First-principles data

Calculations on CaCdSe5Zn3 (Imm2, #44) with optPBE-vdW yield a calculated energy gap of 1.0 eV.

With HSE06+BSE, we obtain for pyrite-type N2Si (+1% strain applied along the [111] axis) a 589 nm refractive index with excitonic contributions included of 2.328.

Calculations on In2SbTe (P4/mmm, #123) with rSCAN yield a density of states within about 0.2 eV of the Fermi energy of 0.312 states/eV per atom and an avg. Fermi velocity vF of 10.28 10⁵ m/s.

With HSE03, we obtain for CoCrLa2O6 (R-3, #148) a calculated energy gap of 1.6 eV.